Ca₄Sn₂S₃O₅ in Pm was studied in r²SCAN, where its electron effective mass equals 0.35 m₀.
Within GGA-PBEsol, InSbF6 in C2/m (remark: doubtful) is found to have an electron effective mass of 0.55 m₀.
C₁₀H₂Br₂O₂S₂ in C2/c was studied in r2SCAN+rVV10, where its electron effective mass equals 3.75 m₀.
Within HSE, zinc-blende aluminum nitride (shear strain of +4.5% between the [110] and [001] directions) (remark: doubtful) is found to have an electron effective mass of 0.36 m₀.
Within MS0, C₉H₉ClO₃ in P2₁ (remark: doubtful) is found to have an electron effective mass of 6.76 m₀.
Within HLE17, Ag₂VPO₆ in C2/m (-1% (100) biaxial strain) (remark: doubtful) is found to have an electron effective mass of 4.52 m₀.
CdSiP2 in I-42d (-0.75% biaxial strain in the (001) plane) was studied in GGA-PBEsol, where its electron effective mass equals 0.33 m₀.
Within r²SCAN, NaLaRuH6 in F-43m is found to have an electron effective mass of 0.75 m₀.
Within r2SCAN+D3(BJ), C₁₅H₁₅N₃O₂ in P1̄ (external pressure of 4 GPa) is found to have an electron effective mass of 1.85 m₀.
Within r²SCAN, ordered Cd₀.₇₅Hg₀.₂₅Te in R3m is found to have an electron effective mass of 0.05 m₀.
Within mBJ, BeMgO2 in I-42d is found to have an electron effective mass of 0.49 m₀.
Within r²SCAN, InAl3BP5 in Cm is found to have an electron effective mass of 0.43 m₀.
Cs₃K₂AgSb₂ in R3̄m (-1.2% (101̄0) biaxial strain) was studied in r²SCAN, where its electron effective mass equals 0.21 m₀.
MgSc₂HfO₆ in R3 was studied in GGA-PBEsol (remark: doubtful), where its electron effective mass equals 2.28 m₀.
Within r²SCAN, AgGa4AlSe8 in P-42m (on the lattice of AgIn4AlSe8) is found to have an electron effective mass of 0.16 m₀.
Within MS2, NaBaHgBi in F4̄3m (+0.5% (111) biaxial strain) (remark: doubtful) is found to have an electron effective mass of 0.16 m₀.
Within BLYP, ordered Mg₀.₂₅Zn₀.₇₅S₀.₂₅Te₀.₇₅ in Amm2 (+2% strain along [100], no Poisson relaxation) (remark: doubtful: the differences between the cells may be largely numerical noise or rounding) is found to have an electron effective mass of 0.10 m₀.
CdInGaGeN4 in I-4 (-3% uniaxial strain along [100]) was studied in GGA-PBEsol, where its electron effective mass equals 0.09 m₀.
beryllium diphosphide in P2₁/c (external pressure of 2.5 GPa) was studied in mBJ (remark: doubtful), where its electron effective mass equals 0.49 m₀.
Within HSE, N-niobium pentoxide (-1% (001) biaxial strain) is found to have an electron effective mass of 0.69 m₀. Experimentally, Nb2O5 (α) has an electron mass of 4 m_e (oxygen-deficient, n-type, Seebeck effect).
SrCu₂O₂ in I4₁/amd (+2.25% [110] uniaxial strain) was studied in GGA-PBEsol, where its electron effective mass equals 0.33 m₀.
ordered Zr₀.₅Ti₀.₅O₂ in P4̄2₁m (+1% [001] uniaxial strain) was studied in HSE (remark: doubtful), where its electron effective mass equals 1.21 m₀.
Within LAK, ordered In₀.₂Ga₀.₆Al₀.₂Sb in Cm is found to have an electron effective mass of 0.04 m₀.
orthorhombic barium titanate was studied in GGA-PBEsol, where its electron effective mass equals 0.70 m₀. Experiment gives BaTiO3 (phase not stated) an electron mass of 10 m_e (smallest effective mass, slightly oxygen-deficient).
LaInS₂ in R3̄m (external pressure of 1.5 GPa) was studied in AM05, where its electron effective mass equals 1.09 m₀.
PbMg2SeTe2 in P3m1 was studied in r²SCAN, where its electron effective mass equals 0.63 m₀.
Bi₂InSe₄Cl in C2/m was studied in GGA-PBEsol, where its electron effective mass equals 0.20 m₀.
C₄H₅N₃Se in P1̄ was studied in SOGGA11, where its electron effective mass equals 2.85 m₀.
α-La₂WO₆ (-0.75% (001) biaxial strain) was studied in optB88-vdW, where its electron effective mass equals 1.45 m₀.
C9H3Cl2NO2S in C2/c (at 3 GPa) was studied in r2SCAN+D3(BJ), where its electron effective mass equals 2.98 m₀.
ordered GaP₀.₈₇₅Sb₀.₁₂₅ in I4̄2m was studied in GLLB-SC, where its electron effective mass equals 0.37 m₀.
C2H5N3O3 in Cc (at 4 GPa) was studied in r2SCAN+rVV10, where its electron effective mass equals 2.75 m₀.